First-principles data

TASK run on an N vacancy with added 2 F near the interface of Al2O3 on Al0.25Ga0.75N(0001), 1.5 Å into the Al0.25Ga0.75N from interface 1, the Ga face, (0001), of Al0.25Ga0.75N against Al2O3 (remark: one site in one model; includes a wider rearrangement of the stack; the same calculation in HSE06 missed its lab check) finished: transition level above valence band of Al0.25Ga0.75N (+1/-1) = 2.67 eV
TASK run on N on O's site near the interface of SiO2 on the polar faces of Al0.25Ga0.75N, 1.3 Å into the amorphous SiO2 from interface 1, the metal face, (0001), of Al0.25Ga0.75N against SiO2, at a site bonded to 1 Ga + 2 Si (remark: one site in one model; one charge is only metastable; the same calculation in HSE06 missed its lab check) finished: transition level above valence band of Al0.25Ga0.75N (+1/0) = -0.67 eV
DFT-HSE06 run on (V_N + Cl) near the interface of polar-oriented Al₀.₂₅Ga₀.₇₅N with overlying Si₃N₄, interface 1, a-Si₃N₄ on the metal face of Al₀.₂₅Ga₀.₇₅N(0001), 1.2 Å into the Si₃N₄ (remark: one site in one model; a metastable level; this method missed its lab check) finished: transition level above valence band of Al0.25Ga0.75N (+2/+1) = 3.47 eV